Computed values

CaAu4Zn2 intermetallic (space group I4/mmm) by phonons alone in PBEsol, at 300 K -> mean free path of electrons at 300 K 11.3 nm
tetragonal Ni3Ta by phonons alone in PBEsol, at 300 K -> mean free path of electrons at 300 K 14.5 nm
B2 InY by phonons alone in PBEsol, at 300 K -> mean free path of electrons at 300 K 9.5 nm
ZrNbB4 (space group P6/mmm) by phonons alone in PBEsol, at 300 K -> mean free path of electrons at 300 K 16.6 nm
Rh2SrGeSi (space group I4mm) by phonons alone in PBEsol, at 300 K -> mean free path of electrons at 300 K 14.1 nm
LiIrPtIn4 intermetallic (space group P4/mmm) by phonons alone in PBEsol, at 300 K -> mean free path of electrons at 300 K 11.8 nm
Ba3Ir4Si4 (barium iridium silicide) (space group I-43m) by phonons alone in PBEsol, at 300 K -> mean free path of electrons at 300 K 3.0 nm
rock-salt lanthanum monoxide by phonons alone in PBEsol, at 300 K -> mean free path of electrons at 300 K 6.0 nm
NbPt2 intermetallic (space group Immm) by phonons alone in PBEsol, at 300 K -> mean free path of electrons at 300 K 9.2 nm
NaHgBi intermetallic (space group F-43m) by phonons alone in PBEsol, at 300 K -> mean free path of electrons at 300 K 24.7 nm
Hf2Nb4Ag intermetallic (space group I4/mmm) by phonons alone in PBEsol, at 300 K -> mean free path of electrons at 300 K 2.6 nm
ThAu2 intermetallic (space group P6/mmm) by phonons alone in PBEsol, at 300 K -> mean free path of electrons at 300 K 8.8 nm
Li2AgSn2 (space group I41/amd) by phonons alone in PBEsol, at 300 K -> mean free path of electrons at 300 K 13.7 nm
BaZn2Ge2 (barium zinc germanide) (space group I4/mmm) by phonons alone in PBEsol, at 300 K -> mean free path of electrons at 300 K 8.7 nm
HfGeTe (space group P4/nmm) by phonons alone in PBEsol, at 300 K -> mean free path of electrons at 300 K 16.9 nm
PtGa intermetallic (space group Pnma) by phonons alone in PBEsol, at 300 K -> mean free path of electrons at 300 K 11.3 nm
La2IrI (lanthanum iridium iodide) (space group P63/mmc) by phonons alone in PBEsol, at 300 K -> mean free path of electrons at 300 K 10.4 nm
NaSc3Bi2Te2 (space group R-3m) by phonons alone in PBEsol, at 300 K -> mean free path of electrons at 300 K 14.2 nm
YLiSbAs (space group P4/nmm) by phonons alone in PBEsol, at 300 K -> mean free path of electrons at 300 K 22.2 nm
K3RbBH4 (space group P-4m2) by phonons alone in PBEsol, at 300 K -> mean free path of electrons at 300 K 18.8 nm
MgCuAl2 (space group Cmcm) by phonons alone in PBEsol, at 300 K -> mean free path of electrons at 300 K 22.4 nm
V7Pt intermetallic (space group Im-3m) by phonons alone in r2SCAN, at 300 K -> mean free path of electrons at 300 K 5.8 nm
Ti2CN (space group R-3m) by phonons alone in PBEsol, at 300 K -> mean free path of electrons at 300 K 7.6 nm
AcAlSi (actinium aluminum silicide) (space group I41md) by phonons alone in PBEsol, at 300 K -> mean free path of electrons at 300 K 23.4 nm